First-principles data

We ran r²SCAN on a dilute Ir dopant in Sc<sub>15</sub>IrC<sub>8</sub> (P3m1) (remark: with the Ir on C) and found that its solution energy E<sub>sol</sub> of the solute is -0.34 eV, its dissolution energy per dopant atom at saturation is 2.27 eV, its solute misfit volume ΔV is 10.7 Å^3 and its dopant–vacancy binding energy is 0.11 eV.
We ran r²SCAN on a dilute Cr dopant in CrPd<sub>16</sub>Si<sub>15</sub> (Cm) (remark: with the Cr on Pd) and found that its solution energy E<sub>sol</sub> of the solute is -0.11 eV, its dissolution energy per dopant atom at saturation is 0.69 eV, its solute misfit volume ΔV is -2.9 Å^3 and its dopant–vacancy binding energy is -0.24 eV.
We ran r²SCAN on a dilute Cd solute in Hf15CdSi16 (Cm) (remark: with the Cd on Si) and found that its solution energy E<sub>sol</sub> of the solute is 1.38 eV, its dissolution energy per dopant atom at saturation is 1.38 eV, its solute misfit volume ΔV is 9.8 Å^3 and its dopant–vacancy binding energy is -0.20 eV.
We ran r²SCAN on a dilute Pt dopant in PtAg<sub>40</sub>Au<sub>15</sub> (P1) (remark: with the Pt on Ag) and found that its solution energy E<sub>sol</sub> of the solute is -0.02 eV, its dissolution energy per dopant atom at saturation is 0.10 eV, its solute misfit volume ΔV is -2.8 Å^3 and its dopant–vacancy binding energy is -0.01 eV.
We ran r²SCAN on a dilute Mo solute in Ta24W7Mo (Fm-3m) (remark: with the Mo on Ta) and found that its solution energy E<sub>sol</sub> of the solute is -0.49 eV, its dissolution energy per dopant atom at saturation is -0.03 eV and its solute misfit volume ΔV is -2.5 Å^3.
We ran r²SCAN on a dilute As dopant in Co<sub>15</sub>B<sub>16</sub>As (Cm) (remark: with the As on B) and found that its solution energy E<sub>sol</sub> of the solute is 3.15 eV, its dissolution energy per dopant atom at saturation is 3.57 eV, its solute misfit volume ΔV is 10.7 Å^3 and its dopant–vacancy binding energy is 1.82 eV.
When a dilute Ni dopant in NiAg<sub>40</sub>Au<sub>15</sub> (P1) is calculated with r²SCAN (remark: with the Ni on Ag), the solution energy E<sub>sol</sub> of the solute is 0.79 eV, the dissolution energy per dopant atom at saturation is 0.79 eV, the solute misfit volume ΔV is -6.9 Å^3 and the dopant–vacancy binding energy is -0.05 eV.
When a dilute Ag dopant in Pt<sub>15</sub>AgB<sub>16</sub> (Cm) is calculated with LDA, the solution energy E<sub>sol</sub> of the solute is 1.09 eV, the dissolution energy per dopant atom at saturation is 1.09 eV, the solute misfit volume ΔV is 0.5 Å^3 and the dopant–vacancy binding energy is 0.49 eV.
When a dilute Fe solute in FeAg24Sn7 (Imm2) is calculated with r²SCAN (remark: with the Fe on Ag), the solution energy E<sub>sol</sub> of the solute is 0.99 eV, the dissolution energy per dopant atom at saturation is 0.99 eV, the solute misfit volume ΔV is -4.3 Å^3 and the dopant–vacancy binding energy is 0.02 eV.
We ran r²SCAN on a dilute Si solute in W24Mo7Si (Fm-3m) (remark: with the Si on W) and found that its solution energy E<sub>sol</sub> of the solute is 0.05 eV, its dissolution energy per dopant atom at saturation is 1.32 eV, its solute misfit volume ΔV is -3.4 Å^3 and its dopant–vacancy binding energy is 0.24 eV.
When a dilute Os dopant in Sc<sub>8</sub>OsIn<sub>23</sub> (P4/mmm) is calculated with r²SCAN, the solution energy E<sub>sol</sub> of the solute is 0.84 eV, the dissolution energy per dopant atom at saturation is 0.92 eV, the solute misfit volume ΔV is -21.6 Å^3 and the dopant–vacancy binding energy is 0.00 eV.
When a dilute Cr dopant in W<sub>15</sub>Mo<sub>16</sub>Cr (F-43m) is calculated with r²SCAN, the solution energy E<sub>sol</sub> of the solute is 0.62 eV, the dissolution energy per dopant atom at saturation is 0.62 eV, the solute misfit volume ΔV is -4.0 Å^3 and the dopant–vacancy binding energy is 0.03 eV.
We ran r²SCAN on a dilute Ir dopant in Nb<sub>7</sub>IrGa<sub>24</sub> (P4/mmm) (remark: with the Ir on Ga) and found that its solution energy E<sub>sol</sub> of the solute is -0.53 eV, its dissolution energy per dopant atom at saturation is 0.57 eV and its solute misfit volume ΔV is 1.0 Å^3.
We ran r²SCAN on a dilute V dopant in VAg<sub>20</sub>Au<sub>15</sub> (Pmm2) (remark: with the V on Ag) and found that its solution energy E<sub>sol</sub> of the solute is 0.40 eV, its dissolution energy per dopant atom at saturation is 0.68 eV, its solute misfit volume ΔV is -1.0 Å^3 and its dopant–vacancy binding energy is 0.00 eV.
We ran r²SCAN on a dilute Zn solute in Hf24ZnGe15 (Imm2) and found that its solution energy E<sub>sol</sub> of the solute is 0.23 eV, its dissolution energy per dopant atom at saturation is 0.41 eV, its solute misfit volume ΔV is 0.2 Å^3 and its dopant–vacancy binding energy is -0.53 eV.
When a dilute Sn dopant in ordered Zr<sub>2</sub>Sn<sub>0.125</sub>Si<sub>0.875</sub> (I422) is calculated with r²SCAN, the solution energy E<sub>sol</sub> of the solute is -1.20 eV, the dissolution energy per dopant atom at saturation is 0.61 eV, the solute misfit volume ΔV is 10.6 Å^3 and the dopant–vacancy binding energy is 0.13 eV.
We ran r²SCAN on a dilute Ti dopant in ordered Zr<sub>0.9375</sub>Ti<sub>0.0625</sub>Si (Cm) and found that its solution energy E<sub>sol</sub> of the solute is -1.30 eV, its dissolution energy per dopant atom at saturation is 0.28 eV, its solute misfit volume ΔV is -5.1 Å^3 and its dopant–vacancy binding energy is 0.05 eV.
We ran r²SCAN on a dilute Pb dopant in Nb<sub>15</sub>PbB<sub>16</sub> (Cmm2) and found that its solution energy E<sub>sol</sub> of the solute is 5.38 eV, its dissolution energy per dopant atom at saturation is 5.38 eV, its solute misfit volume ΔV is 5.4 Å^3 and its dopant–vacancy binding energy is 1.66 eV.
We ran r²SCAN on a dilute Cu solute in V15CuC8 (Cm) and found that its solution energy E<sub>sol</sub> of the solute is 2.37 eV, its dissolution energy per dopant atom at saturation is 2.37 eV, its solute misfit volume ΔV is -0.1 Å^3 and its dopant–vacancy binding energy is 1.34 eV.
We ran r²SCAN on a dilute Bi dopant in Ta<sub>24</sub>W<sub>7</sub>Bi (Fm-3m) and found that its solution energy E<sub>sol</sub> of the solute is 0.99 eV, its dissolution energy per dopant atom at saturation is 0.99 eV and its solute misfit volume ΔV is 8.3 Å^3.
We ran r²SCAN on a dilute Mn dopant in MnCu<sub>47</sub>Sn<sub>16</sub> (Cm) and found that its solution energy E<sub>sol</sub> of the solute is 0.02 eV, its dissolution energy per dopant atom at saturation is 0.28 eV, its solute misfit volume ΔV is 3.6 Å^3 and its dopant–vacancy binding energy is 0.02 eV.
We ran r²SCAN on a dilute Sb dopant in Nb<sub>15</sub>C<sub>8</sub>Sb (Cm) and found that its solution energy E<sub>sol</sub> of the solute is 2.77 eV, its dissolution energy per dopant atom at saturation is 3.46 eV, its solute misfit volume ΔV is 2.7 Å^3 and its dopant–vacancy binding energy is 1.83 eV.
When a dilute Nb dopant in Ti<sub>35</sub>Nb (P-6m2) is calculated with r²SCAN, the solution energy E<sub>sol</sub> of the solute is 0.37 eV, the dissolution energy per dopant atom at saturation is 0.37 eV, the solute misfit volume ΔV is 1.2 Å^3 and the dopant–vacancy binding energy is 0.11 eV.
We ran r²SCAN on a dilute Ca dopant in CaHf<sub>15</sub>Si<sub>16</sub> (Cm) and found that its solution energy E<sub>sol</sub> of the solute is 0.06 eV, its dissolution energy per dopant atom at saturation is 1.28 eV, its solute misfit volume ΔV is 7.9 Å^3 and its dopant–vacancy binding energy is 0.16 eV.
When a dilute Zr solute in ZrTa11Si24 (C2) is calculated with r²SCAN, the solution energy E<sub>sol</sub> of the solute is -1.46 eV, the dissolution energy per dopant atom at saturation is 0.52 eV, the solute misfit volume ΔV is 5.5 Å^3 and the dopant–vacancy binding energy is 0.01 eV.
We ran r²SCAN on copper dissolved at low concentration in Ru15CuB24 (P3m1) and found that its solution energy E<sub>sol</sub> of the solute is 2.08 eV, its dissolution energy per dopant atom at saturation is 2.08 eV, its solute misfit volume ΔV is -0.7 Å^3 and its dopant–vacancy binding energy is 0.30 eV.
When a dilute Fe solute in Zr16FeSi7 (I422) is calculated with r²SCAN, the solution energy E<sub>sol</sub> of the solute is 0.58 eV, the dissolution energy per dopant atom at saturation is 0.88 eV, the solute misfit volume ΔV is 0.5 Å^3 and the dopant–vacancy binding energy is -0.13 eV.
We ran LDA on a dilute Cd solute in W31Cd (Fm-3m) and found that its solution energy E<sub>sol</sub> of the solute is 2.17 eV, its dissolution energy per dopant atom at saturation is 2.17 eV, its solute misfit volume ΔV is 2.2 Å^3 and its dopant–vacancy binding energy is 0.58 eV.
When a dilute Cr dopant in Sc<sub>7</sub>CrB<sub>16</sub> (P6/mmm) is calculated with r²SCAN, the solution energy E<sub>sol</sub> of the solute is -0.95 eV, the dissolution energy per dopant atom at saturation is 0.71 eV and the solute misfit volume ΔV is -7.7 Å^3.
We ran r²SCAN on a dilute Hf dopant in HfW<sub>15</sub>C<sub>16</sub> (Fmm2) and found that its solution energy E<sub>sol</sub> of the solute is 0.37 eV, its dissolution energy per dopant atom at saturation is 2.54 eV, its solute misfit volume ΔV is 4.1 Å^3 and its dopant–vacancy binding energy is 0.73 eV.
When a dilute Sn dopant in W<sub>24</sub>Mo<sub>7</sub>Sn (Fm-3m) is calculated with r²SCAN (remark: with the Sn on W), the solution energy E<sub>sol</sub> of the solute is 1.33 eV, the dissolution energy per dopant atom at saturation is 1.33 eV, the solute misfit volume ΔV is 3.6 Å^3 and the dopant–vacancy binding energy is 0.75 eV.
We ran r²SCAN on a dilute Si dopant in La<sub>27</sub>Ir<sub>17</sub>Si (P1) and found that its solution energy E<sub>sol</sub> of the solute is -0.97 eV, its dissolution energy per dopant atom at saturation is 0.72 eV, its solute misfit volume ΔV is 3.5 Å^3 and its dopant–vacancy binding energy is -0.18 eV.